Computed values

Within HSE06, a sheet of TiSnPtSe6 (space group P312) (1 layer) is found to have a computed electronic band gap of 1.06 eV.

Within PBEsol, W on the Mo site (W<sub>Mo</sub>) in Ta<sub>4</sub>Mo<sub>2</sub>RuCo (space group R-3m) (1 out of 8) is found to have a near-Fermi-level density of states (DOS, window half-width ≈ 0.4 eV) of 0.513 states/eV per atom, a spin polarization ratio near the Fermi energy of 24.84 %, a total spin magnetic moment of the cell of 4.788 μB and a largest single-site spin moment (m<sub>max</sub>) of 1.085 μB.

Within r²SCAN, Gd2Co2BC3 (space group P1) (remark: doubtful) is found to have an atomic volume of 12.6 Å^3/atom.

Within TASK, a two-dimensional crystal of MoO<sub>2</sub>Cl<sub>2</sub> (molybdenum dioxydichloride) (space group Cc) (1 ML) is found to have an ionization potential (IP) of 8.70 eV.

Within PBEsol, the (11-20) surface plane of BaOsF<sub>6</sub> (space group R-3) (7.5 Å thick film) is found to have an ionization potential (IP) of 5.21 eV.

Al substituting for Si (site 4 of 4) in La2NiCuSi4 (space group C2) (1 in 16) was studied in PBEsol, where its near-Fermi-level density of states (DOS, window half-width ≈ 0.4 eV) equals 0.343 states/eV per atom.

Mg<sub>2</sub>Hg<sub>2</sub>SeS<sub>3</sub> (space group Pm) was studied in PET-OMAD-S (machine-learned potential), where its VRH shear modulus G equals 14.78 GPa, its Young's modulus (Voigt–Reuss–Hill average) equals 40.61 GPa, its maximum zone-centre vibrational frequency of the computational cell equals 342.4 cm^-1, its ΔH<sub>mix</sub> relative to MgHgSe<sub>2</sub> (Pmn21) and MgHgS<sub>2</sub> (Pmn21) equals 15.35 meV atom⁻¹, its polycrystalline Poisson's ratio ν (Hill average) equals 0.374 and its polycrystalline longitudinal sound velocity equals 3.738 km s⁻¹.

Within mBEEF, Y<sub>5</sub>Sc<sub>4</sub>In<sub>4</sub> (space group P-1) is found to have a near-Fermi-level density of states (DOS, window half-width ≈ 0.4 eV) of 0.996 states/eV per atom.